Calculated properties

## willemite-II Si3N4
DFT (r2SCAN) results
strongest infrared line between 770 and 1250 cm⁻¹: 837 cm⁻¹
share of the strongest infrared line between 770 and 1250 cm⁻¹ in the strength of all: 90 %
strength of the strongest infrared line between 770 and 1250 cm⁻¹: 8411 km/mol per formula unit
strength per volume of all the infrared lines between 770 and 1250 cm⁻¹: 127.25 km/mol per Å³

## P2TeO7 (P21/c)
r2SCAN+rVV10 results
strongest infrared line between 770 and 1250 cm⁻¹: 917 cm⁻¹
share of the strongest infrared line between 770 and 1250 cm⁻¹ in the strength of all: 18 %
strength of the strongest infrared line between 770 and 1250 cm⁻¹: 1803 km/mol per formula unit
strength per volume of all the infrared lines between 770 and 1250 cm⁻¹: 49.56 km/mol per Å³